Computed values

HISS gives the (10$\bar{1}$0) facet of Sc$_3$RhAl$_3$Sn$_2$ (P$\bar{6}$2m) (12.0 Å slab) (remark: doubtful: it includes the strain energy of another functional's geometry) a surface energy γ of 1.15 J/m2.
SOGGA predicts that Sc6Ir3RhCu2 (Cm) (remark: doubtful: it includes the strain energy of another functional's geometry) has a formation energy per atom of -0.72 eV per atom.
r²SCAN predicts that the (110) facet of Ti$_4$Co$_5$Ag (P4/mmm) (6.3 Å slab) has a N(E) within ~0.2 eV of E$_F$ of 0.785 states/eV per atom.
HSE06 predicts that a (010) film of Nb$_3$Pd (roughly 9 Å in thickness, corresponding to a {110} face of the cubic parent) has a computed energy band gap of 0.00 eV.
r²SCAN predicts that CoSn8 (P31m) has a N(E) within ~0.4 eV of E$_F$ of 0.566 states/eV per atom.
r²SCAN gives Ag$_5$F$_3$Br$_2$ (C2/m) a computed minimum direct band gap of 0.705 eV.
PBEsol predicts that BaSrB$_2$F$_{10}$ (Imm2) has an atomic volume of 13.0 Å³ per atom.
HSE06 predicts that the (100) facet of Zr$_2$Ni$_2$Sn (P4$_2$/mnm) (3.5 Å slab) has a N(E) within ~0.2 eV of E$_F$ of 0.812 states/eV per atom.